DFT results

PBEsol on HSE06 geometries run on θ-Al2O3 [C2/m], Si on Al's site next to Si on Al's site, charge -1, spin 1/2, on the Al site with 4 O at a mean 1.77 Å and the Al site with 6 O at a mean 1.93 Å, about Cs symmetry, nucleus: Al with 4 O at 1.77 to 1.82 Å, 2.72 Å from the atom with the most spin, mean of 2 alike (remark: this charge is never the stable one; the isotropic part lacks core polarization) finished: isotropic ²⁷Al hyperfine coupling a = 91.2 MHz, axial ²⁷Al hyperfine coupling b (A∥ = a + 2b) = 11.2 MHz
HSE06 hybrid DFT run on wurtzite aluminum nitride, Ti-Li pair (Ti_{Al}–Li_{Al}), charge 0, spin 1/2, about Cs symmetry, nucleus: Al with 4 N at 1.87 to 1.91 Å, 1.89 Å from the atom with the most spin, mean of 2 alike (remark: the isotropic part lacks core polarization) finished: isotropic ²⁷Al hyperfine coupling a = -27.0 MHz, axial ²⁷Al hyperfine coupling b (A∥ = a + 2b) = 1.00 MHz